[harmonic transition-state theory on r2SCAN+rVV10//rev-vdW-DF2] H-transfer step from adsorbed CHCHCCH to the Ir(100) surface, CHCHCCH* → CHCCHC* + H* (remark: the same calculation in rev-vdW-DF2 missed its lab check on barriers): log10(kf/s⁻¹) at 200 °C = 5.6, log10(kf/s⁻¹) at 300 °C = 6.9, log10(kf/s⁻¹) at 400 °C = 7.9, log10 of the reverse reaction rate per site in s⁻¹ at unit coverages and 300 °C = 6.4
[harmonic transition-state theory on RPBE//rev-vdW-DF2] reaction Rh(C2H4)2(acac)* → Rh(CH3C(O)CHC(CH2)O)(C2H4)2* + H* on Rh(211) precovered with 7.9 NH per nm², 1.78 nm² cell, acac: acetylacetonate (remark: may be too fast, as any rise to the separated fragments isn't counted; the reactant is unbound in this method, so this means little): log10(kf/s⁻¹) at 200 °C = -1.4, log10(kf/s⁻¹) at 300 °C = 0.9, log10(kf/s⁻¹) at 400 °C = 2.6